Q: What does optB88-vdW//rev-vdW-DF2 give for COOH adsorbed on CO-precovered Mo(321) with 9.0 CO per nm² (supercell area of 1.11 nm²) (remark: the same calculation in rev-vdW-DF2 missed its lab check on clean surfaces; the layer rearranges into a higher form than its reference, and a lower one may exist; the layer has a lower arrangement that the search missed; the search may have missed a lower arrangement of the layer)?
A: The E_form (ref. H2O(g), CH4(g), H2(g)) is 0.72 eV and the ΔE_ads relative to the clean surface (positive = weaker adsorption) is 0.41 eV.

Task: estimate the r2SCAN+rVV10//rev-vdW-DF2 result for SiCl3 adsorbed on the Si-terminated NiSi2(111) surface pre-covered by 15.6 Ni nm⁻² (supercell area of 1.15 nm²) (remark: the same calculation in rev-vdW-DF2 missed its lab check on clean surfaces).
Answer: E_form (ref. HCl(g), SiH4(g), H2(g)) -4.39 eV and ΔE_ads relative to the clean surface (positive = weaker adsorption) -0.89 eV

Q: What does HSE06 give for near-interface V_Si in a SiO2/Si0.75Ge0.25(001) stack (Si0.75Ge0.25 strained to Si) (depth 2.2 Å in Si0.75Ge0.25 from interface 1, site bonded to 1 Ge and 3 Si, EF at VBM of Si0.75Ge0.25, relative to Si) (remark: one site in one model; not checked against measurements)?
A: The formation energy of the -2 charge state is 3.71 eV.

Q: What does r²SCAN give for nitrogen vacancy (V_N) in the vicinity of the Si3N4/Si(111) interface (a-Si3N4, 5.4 Å from interface 1, 3-Si-bonded site, EF at Si VBM, chemical potential from the N2 molecule) (remark: one site in one model; the defect moves or rebonds away from this site; not checked against measurements)?
A: The formation energy of the -1 charge state is 3.72 eV.

Q: What does r²SCAN give for near-interface N_O in an a-SiO2/a-InGaZnO4 stack (0.3 Å into the amorphous SiO2 from interface 1, at a site bonded to 1 In + 1 Si + 1 Zn, Fermi level at the VBM of amorphous InGaZnO4, against N2 molecules and O2 molecules) (remark: one site in one model; a nearby site is lower; a lower state of another sort isn't counted; includes a wider rearrangement of the stack; not converged with the cell's size; an unsure charge correction; its depth differs with its charge; not checked against measurements)?
A: The formation energy of the +4 charge state is 1.77 eV.

Task: estimate the HISS result for near-interface Ga_Hf in an a-HfO2/a-In3GaZn2O8 stack (1.9 Å into the amorphous HfO2 from interface 1, at a site bonded to 8 O, Fermi level at the VBM of amorphous In3GaZn2O8, against α-Ga and hcp Hf) (remark: one site in one model; a hybrid's energy for a metal is a doubtful reference; not checked against measurements).
Answer: formation energy of the 0 charge state 7.81 eV and formation energy of the -1 charge state 9.06 eV

Q: What does optB88-vdW//rev-vdW-DF2 give for atomic Si adsorbed on Si-terminated C54-TiSi2(111) precovered with 8.8 Si per nm² (supercell area of 1.82 nm²) (remark: the same calculation in rev-vdW-DF2 missed its lab check on clean surfaces; the search may have missed a lower arrangement of the layer)?
A: The formation energy referenced to gas-phase SiH4 and H2 is 0.03 eV.

Q: What does optB88-vdW//rev-vdW-DF2 give for CH3C(CH2)NCHCHNC(CH3)CH3 on the Al-terminated (100) surface of NiAl (remark: the same calculation in rev-vdW-DF2 missed its lab check)?
A: The E_form (ref. CH4(g), NH3(g), H2(g)) is 4.55 eV.

Task: estimate the rev-vdW-DF2 result for AlH2Cp adsorbed on Al/Cu-terminated η2-CuAl(001) (axes b < c < a) (remark: this method missed its lab check).
Answer: formation energy (against AlH2Cp(g)) -2.15 eV and formation energy relative to Al(s), CH4(g) and H2(g) 4.43 eV

Task: estimate the r2SCAN+rVV10//rev-vdW-DF2 result for the CC(O)CCHO/Ir(100) adsorption system (remark: the same calculation in rev-vdW-DF2 missed its lab check).
Answer: E_form (ref. CH4(g), H2O(g), H2(g)) 5.34 eV

Q: What does RPBE//rev-vdW-DF2 give for Al(N(CH3)2)2Cp adsorbed on Al-terminated Ni2Al3(10-11) (remark: the same calculation in rev-vdW-DF2 missed its lab check; an adsorbate's ring lies on the surface, and has nearly left its metal)?
A: The formation energy relative to gas-phase Al(N(CH3)2)2Cp is -1.29 eV and the formation energy referenced to solid Al and gas-phase CH4, NH3 and H2 is 9.67 eV.

Task: estimate the RPBE//rev-vdW-DF2 result for CH2C(C)CH adsorbed on Al/Ru-terminated RuAl(110) (remark: the same calculation in rev-vdW-DF2 missed its lab check).
Answer: formation energy referenced to gas-phase CH4 and H2 5.95 eV

Q: What does HSE06 give for interstitial H near the Al2SiO5/GaN(0001) interface (1.8 Å into the GaN from interface 1, the Ga face, (0001), of GaN against Al2SiO5, bonded to 1 N at charge +1, bonded to 1 Ga at charge -1, Fermi level at the VBM of GaN, against H2 molecules) (remark: one site in one model; its depth differs with its charge; not checked against measurements)?
A: The formation energy of the -1 charge state is 4.15 eV.

Q: What does r²SCAN give for O interstitial near the o-Hf0.5Zr0.5O2(100)/a-Al2O3 interface (4.4 Å into the amorphous Al2O3 from interface 1, bonded to 3 Al at charge 0, bonded to 3 Al at charge -2, Fermi level at the VBM of orthorhombic Hf0.5Zr0.5O2, against O2 molecules) (remark: one site in one model; a charge may be bound only by the small cell; its depth differs with its charge; not checked against measurements)?
A: The formation energy of the -1 charge state is 2.58 eV.

Task: estimate the RPBE//rev-vdW-DF2 result for HCO* on Rh(111) bearing 2.5 pre-adsorbed N,N′-dimethylacetamidinate (Me-amd) ligands per nm² (1.57 nm² cell, Me-amd: N,N'-dimethylacetamidinate) (remark: the same calculation in rev-vdW-DF2 missed its lab check on clean surfaces).
Answer: E_form (ref. CH4(g), H2O(g), H2(g)) 1.95 eV

Q: What does r²SCAN give for a silicon vacancy (V_Si) in the vicinity of the Si(001)-Si2N2O interface (5.0 Å past interface 2 into silicon, position bonded to 4 Si, electron chemical potential at the Si VBM, atomic chemical potential from Si) (remark: one site in one model; a nearby site is lower; a lower state of another sort isn't counted; its rebonding leaves an atom further out short of a bond; not converged with the cell's size; not checked against measurements)?
A: The formation energy of the +1 charge state is 3.38 eV.

Q: What does r²SCAN give for a near-interface carbon interstitial in SiO2/4H-SiC(1-100) (0.6 Å into the amorphous SiO2 from interface 2, bonded to 1 C + 1 O at charge +2, bonded to 1 C + 2 Si at charge -2, Fermi level at the VBM of 4H-SiC, against graphite) (remark: one site in one model; not checked against measurements)?
A: The formation energy of the +2 charge state is 1.40 eV, the formation energy of the +1 charge state is 1.40 eV, the formation energy of the 0 charge state is 2.63 eV and the formation energy of the -1 charge state is 5.10 eV.

Q: What does HSE06 give for an In vacancy near the heterointerface of In0.5Ga0.5As grown pseudomorphically on InP(001) (0.8 Å into the InP from interface 1, at a site bonded to 2 As + 2 P, Fermi level at the VBM of In0.5Ga0.5As, against tetragonal In) (remark: one site in one model; the defect moves or rebonds away from this site; not converged with the cell's size; a hybrid's energy for a metal is a doubtful reference; not checked against measurements)?
A: The formation energy of the +1 charge state is 2.90 eV.

Task: estimate the r²SCAN result for F on O's site in amorphous In2O3 (at an O site originally bonded to In at 2.10 Å, In at 2.18 Å, In at 2.21 Å, In at 2.22 Å, Fermi level at the conduction band minimum, against ½F2 and ½O2) (remark: a learned potential made the glass; not checked against measurements; one site in one model).
Answer: energy required to form the defect in charge state +1 -1.83 eV

Q: What does RPBE//rev-vdW-DF2 give for HfH(NH2)Cl2 adsorbed on Hf/N-terminated HfN(100) (remark: the same calculation in rev-vdW-DF2 missed its lab check)?
A: The formation energy referenced to solid Hf and gas-phase HCl, NH3 and H2 is -5.83 eV.

Task: estimate the HISS result for missing O atom near the interface of amorphous HfO2 with amorphous Al2O3 (distance to interface 1 = 0.1 Å, in a-Al2O3, neighbors 1 × Al, 2 × Hf, EF − E_VBM(a-HfO2) = 0, μ from the O2 molecule) (remark: one site in one model; the defect moves or rebonds away from this site; a lower structure may be missing; not checked against measurements).
Answer: formation energy of the +2 charge state -4.00 eV

Task: estimate the HISS result for N_O in amorphous In-Ga oxide (In:Ga = 1:5) (averaged over sites, Fermi level at EC, chemical potentials from ½N2 and ½O2) (remark: a learned potential made the glass; not checked against measurements, and a related check on crystals missed; a single hole may be bound too weakly).
Answer: energy required to form the defect in charge state 0 4.65 eV

Q: What does r2SCAN+rVV10//rev-vdW-DF2 give for SiH3SiH2 adsorbed on Si-terminated IrSi(011) (axes b < a < c) precovered with 2.5 CH2CHCH2 per nm² (supercell area of 1.57 nm²) (remark: the same calculation in rev-vdW-DF2 missed its lab check on clean surfaces)?
A: The formation energy referenced to gas-phase SiH4 and H2 is -1.79 eV.

Task: estimate the HISS result for N_O in amorphous Ga-Zn oxide (Ga:Zn = 1:1) (averaged over sites, Fermi level at EC, chemical potentials from ½N2 and ½O2) (remark: a learned potential made the glass; not checked against measurements, and a related check on crystals missed; a single hole may be bound too weakly).
Answer: energy required to form the defect in charge state 0 4.71 eV

Task: estimate the optB88-vdW//rev-vdW-DF2 result for cyclo[CCHCH2CHCCHCH2CH] adsorbed on Pt(111) (remark: the same calculation in rev-vdW-DF2 missed its lab check).
Answer: formation energy referenced to gas-phase CH4 and H2 7.39 eV

Task: estimate the rev-vdW-DF2 result for CH2N(CH)CH2CH2N adsorbed on Co/Si-terminated CoSi2(110) (remark: this method missed its lab check).
Answer: E_form (ref. CH4(g), NH3(g), H2(g)) 3.66 eV

Task: estimate the r2SCAN+rVV10//rev-vdW-DF2 result for SiH3SiHSiH3 adsorbed on Co/Si-terminated CoSi(100) precovered with 3.4 CH2CHCH2 per nm² (1.17 nm² cell) (remark: the same calculation in rev-vdW-DF2 missed its lab check on clean surfaces; the layer rearranges into a higher form than its reference, and a lower one may exist; the slab's lower magnetic state isn't used).
Answer: formation energy referenced to gas-phase SiH4 and H2 -1.34 eV and ΔE_ads relative to the clean surface (positive = weaker adsorption) 2.61 eV

Q: What does HSE06+D3(BJ) give for interstitial H near the interface of amorphous Al2O3 on monolayer WSe2 (4.8 Å into the amorphous Al2O3 from interface 1, bonded to 1 O at charge +1, bonded to 2 Al at charge -1, Fermi level at the VBM of monolayer WSe2, against H2 molecules) (remark: one site in one model; includes a wider rearrangement of the stack; its depth differs with its charge; not checked against measurements)?
A: The formation energy of the -1 charge state is 2.31 eV.

Q: What does HISS give for interstitial H near the interface of SiO2 on Si(001) (0.5 Å into the Si from interface 1, bonded to 1 O at charge +1, bonded to 1 Si at charge -1, Fermi level at the VBM of Si, against H2 molecules) (remark: one site in one model; its depth differs with its charge; not checked against measurements)?
A: The formation energy of the +1 charge state is 0.56 eV and the formation energy of the -1 charge state is 2.54 eV.

Q: What does HISS give for Si on Hf's site near the interface of monoclinic HfO2(001) on amorphous SiO2 (5.8 Å into the monoclinic HfO2 from interface 1, at a site bonded to 7 O, Fermi level at the VBM of monoclinic HfO2, against Si and hcp Hf) (remark: one site in one model; a hybrid's energy for a metal is a doubtful reference; not checked against measurements)?
A: The formation energy of the 0 charge state is 4.82 eV, the formation energy of the -1 charge state is 10.40 eV and the formation energy of the -2 charge state is 16.19 eV.

Q: What does optB88-vdW//rev-vdW-DF2 give for Ni(CH2CHCH2)Cp adsorbed on Ni/Si-terminated NiSi(111) precovered with 3.5 CH3 per nm² (supercell area of 1.16 nm²) (remark: the same calculation in rev-vdW-DF2 missed its lab check on clean surfaces)?
A: The E_f relative to CpNi(allyl)(g) is -1.33 eV and the ΔE_ads relative to the clean surface (positive = weaker adsorption) is 0.71 eV.

Task: estimate the rev-vdW-DF2 result for Si-terminated tetragonal WSi2(112) with 14.5 O per nm² preadsorbed plus a further adsorbed O atom (supercell area of 1.24 nm²) (remark: this method missed its lab check on clean surfaces; the surface itself rearranges; the layer rearranges into a higher form than its reference, and a lower one may exist; the layer has a lower arrangement that the search missed; may include a further rebuilding of the surface).
Answer: formation energy referenced to gas-phase H2O and H2 -1.35 eV and ΔE_ads relative to the clean surface (positive = weaker adsorption) -0.40 eV